Simulation summary

Crystal; Symmetry; Case; Functional; Remark; Result
orthorhombic nickel telluride (Ni₂Te); Cmcm, #63; (010) biaxial strain, ε = +1.5%; HSE12; -; density of states within about 0.2 eV of the Fermi energy 0.383 states/eV per atom
YCo2Ge2; I4/mmm; -3% biaxial strain in the (001) plane; WC; -; density of states within about 0.2 eV of the Fermi energy 0.469 states/eV per atom
WGeSi; I4mm; -; WC; -; "density of states within about 0.2 eV of the Fermi energy 0.163 states/eV per atom; Fermi-surface average of v_F 4.900 10⁵ m/s"
Ca2AuAl7; P4mm; -; BLYP; -; density of states within about 0.2 eV of the Fermi energy 0.233 states/eV per atom
tetragonal lanthanum gold antimonide (La₂AuSb); P4/mmm, #123; -; HISS+SOC; -; "density of states within about 0.2 eV of the Fermi energy 0.649 states/eV per atom; Fermi-surface average of v_F 3.802 10⁵ m/s"
orthorhombic zirconium gold boride (Zr₂AuB₂); Cmmm, #65; constrained to the Ti₂AuB₂ lattice; r²SCAN+SOC; -; density of states within about 0.2 eV of the Fermi energy 0.319 states/eV per atom
trigonal GaIn₂SeTe₂; P-3m1, #164; (11-20) biaxial strain, ε = -1.5%; HSEsol; doubtful; density of states within about 0.2 eV of the Fermi energy 0.396 states/eV per atom
tetragonal lanthanum yttrium tin nitride (La₂YSnN); P4/mmm, #123; -; vdW-DF; -; density of states within about 0.2 eV of the Fermi energy 0.795 states/eV per atom
tetragonal intermetallic FePd₂Rh; I-4m2, #119; pressure: 4 GPa; DFT (PBEsol); -; "density of states within about 0.2 eV of the Fermi energy 1.270 states/eV per atom; Fermi-surface average of v_F 2.532 10⁵ m/s; spin polarization P close to the Fermi level 8.84 %; largest local spin magnetic moment μ_spin 3.088 μB"
orthorhombic intermetallic CaLa₂Al₂; Cmmm, #65; -; r²SCAN+SOC; -; density of states within about 0.2 eV of the Fermi energy 1.218 states/eV per atom
tetragonal intermetallic TiRu₄Al₃; I4/mmm, #139; -; HSEsol; -; "density of states within about 0.2 eV of the Fermi energy 0.564 states/eV per atom; polycrystalline shear modulus in the Voigt-Reuss-Hill approximation 123.8 GPa; VRH-averaged elastic modulus E 317.2 GPa; c11 422.8 GPa; c12 146.0 GPa; c13 151.8 GPa"
orthorhombic intermetallic MgRuSn; Pmmm, #47; -; HSE06 hybrid DFT; -; "density of states within about 0.2 eV of the Fermi energy 0.351 states/eV per atom; Fermi-surface average of v_F 8.358 10⁵ m/s; polycrystalline shear modulus in the Voigt-Reuss-Hill approximation 56.91 GPa; VRH-averaged elastic modulus E 144.4 GPa; Poisson's ratio ν_H in the Hill approximation 0.269; polycrystalline P-wave velocity 5.182 km s⁻¹"
NbMo2; P4/mmm; -; DFT (PBEsol); doubtful; density of states within about 0.2 eV of the Fermi energy 0.505 states/eV per atom
orthorhombic vanadium molybdenum sulfide (VMoS₄); Amm2, #38; constrained to the WMoS₄ lattice; DFT-LDA; -; density of states within about 0.2 eV of the Fermi energy 0.525 states/eV per atom
tetragonal calcium gold magnesium silicide (CaAuMgSi₂); I-4m2, #119; -; DFT-LDA; -; density of states within about 0.2 eV of the Fermi energy 0.210 states/eV per atom
tetragonal intermetallic Rh₂ZnIn; P4/mmm, #123; (110) biaxial strain, ε = -2%; DFT-LDA; -; "density of states within about 0.2 eV of the Fermi energy 0.320 states/eV per atom; Fermi-surface average of v_F 6.077 10⁵ m/s"
orthorhombic intermetallic Mn₂CoSn₃; Cmmm, #65; -; HSEsol; -; "density of states within about 0.2 eV of the Fermi energy 0.342 states/eV per atom; spin polarization P close to the Fermi level -9.37 %; largest local spin magnetic moment μ_spin 3.997 μB"
tetragonal intermetallic Zr₂RuZn₂; I4/mmm, #139; -; BEEF-vdW; -; density of states within about 0.2 eV of the Fermi energy 0.811 states/eV per atom
orthorhombic intermetallic NbNiAl₂; Pmmn, #59; -; optB86b-vdW; -; density of states within about 0.2 eV of the Fermi energy 0.590 states/eV per atom
Mn2FeGa; P4/mmm; -; r2SCAN meta-GGA; doubtful: it relaxed to a cell whose proportions differ from the given one's by over 8%; "density of states within about 0.2 eV of the Fermi energy 0.518 states/eV per atom; Fermi-surface average of v_F 3.019 10⁵ m/s; spin polarization P close to the Fermi level -60.95 %; polycrystalline shear modulus in the Voigt-Reuss-Hill approximation 74.16 GPa; VRH-averaged elastic modulus E 186.5 GPa; c11 187.5 GPa"
tetragonal titanium gold silicide (TiAuSi₂); P4/mmm, #123; -; HSE06 hybrid DFT; -; "density of states within about 0.2 eV of the Fermi energy 0.354 states/eV per atom; Fermi-surface average of v_F 5.953 10⁵ m/s"
B2 ruthenium aluminide; Pm-3m, #221; (110) biaxial strain, ε = -1.5%; DFT (PBEsol); -; "density of states within about 0.2 eV of the Fermi energy 0.754 states/eV per atom; Fermi-surface average of v_F 5.780 10⁵ m/s; E(ε) − E(0) 8.217 meV atom⁻¹; average in-plane stress (tensile positive) -6.890 GPa"
tetragonal intermetallic Pt₃Ni₂In; P4/mmm, #123; -; HSE06 hybrid DFT; doubtful: the run may have ended in a false, metastable or unconverged electronic or spin state; "density of states within about 0.2 eV of the Fermi energy 0.263 states/eV per atom; spin polarization P close to the Fermi level -29.74 %"
monoclinic Br₂I₂Pt; P2/m, #10; -; r²SCAN+D3(BJ); -; "density of states within about 0.2 eV of the Fermi energy 0.475 states/eV per atom; polycrystalline shear modulus in the Voigt-Reuss-Hill approximation 12.92 GPa; VRH-averaged elastic modulus E 33.17 GPa; Poisson's ratio ν_H in the Hill approximation 0.284"